{"formula": "tetragonal Ba2ZrTiO6", "sg": "P4mm, #99", "case": "starting from the monoclinic Cm structure", "xc": "PET-MAD-S 1.6 (machine-learned potential)", "relative total energy (P4mm phase taken as zero) [meV/atom]": 0.00}
{"formula": "2H-CuInO2", "sg": "P63/mmc, #194", "xc": "PW91", "remark": "doubtful: it includes the strain energy of another functional's geometry", "relative total energy (P4mm phase taken as zero) [meV/atom]": -441.9}
{"formula": "cubic PbTiO3", "sg": "Pm-3m, #221", "case": "starting from the Pm-3m structure", "xc": "PBE+rVV10L", "relative total energy (P4mm phase taken as zero) [meV/atom]": 22.89}
{"formula": "cubic perovskite BaTiO3", "xc": "GGA-PBEsol", "relative total energy (P4mm phase taken as zero) [meV/atom]": 4.16}
{"formula": "cubic SrTiO3", "sg": "Pm-3m, #221", "case": "relaxed from Pmmm", "xc": "rigid-ion Morse (force field)", "relative total energy (P4mm phase taken as zero) [meV/atom]": 0.00}
{"formula": "rhombohedral CaTiO3", "sg": "R3m, #160", "xc": "GGA-PBEsol", "relative total energy (P4mm phase taken as zero) [meV/atom]": 6.13}
{"formula": "orthorhombic perovskite KNbO3", "xc": "GGA-PBE", "relative total energy (P4mm phase taken as zero) [meV/atom]": -2.00}
{"formula": "tetragonal ordered InAs0.5Sb0.5", "sg": "P4mm, #99", "case": "relaxed from a Pmm2 structure", "xc": "SevenNet-l3i5 (machine-learned potential)", "relative total energy (P4mm phase taken as zero) [meV/atom]": 0.00}